{"formula": "ZrSnSe4", "sg": "P2/m", "case": "sheet, 1 layer", "xc": "LDA", "vacuum work function [eV]": 6.02}